DFT results

We ran scalar-relativistic CCSD(T) on an isolated pair of neutral Rb and Cd atoms (lowest electronic state found, classical scattering by the repulsive part of the potential, by centre-of-mass energy) (remark: not checked against measurements) and found that its momentum-transfer cross section at 100 eV is 5.03 Å², its momentum-transfer cross section at 300 eV is 3.14 Å², its momentum-transfer cross section at 1000 eV is 1.77 Å² and its momentum-transfer cross section at 3000 eV is 0.925 Å².